First-principles data

Q: What does r2SCAN give for an O atom (bonded to 1 In and 2 Ga; to 2 In and 1 Ga without the defect; 2.48 Å from the defect) at an O vacancy holding two H (charge +2; as one H on metal and a hydroxyl; the missing O was bonded to 1 In, 1 Ga and 2 Zn; nearest metals Ga at 1.8 Å, Zn at 2.1 Å, In at 2.3 Å, Zn at 2.5 Å and Zn at 3.3 Å) in amorphous InGaZnO₄ generated with a cooling rate of 270 K/ps (remark: such values missed their lab check; a learned potential made the glass)?
A: The ¹⁷O quadrupolar coupling constant C_Q is 4.65 MHz and the EFG tensor asymmetry is 0.77.